{"compound": "Ruddlesden-Popper strontium orthostannate", "space_group": "I4/mmm", "method": "GGA-PBE", "remark": "without LO-TO splitting", "ω_max(Γ) [cm-1]": 628}
{"compound": "Ta₂Mo₃Co₃", "space_group": "Amm2", "system": "under 3 GPa", "method": "GGA-PBE", "DOS near E_F (about ±0.2 eV) [states/eV per atom]": 1.245}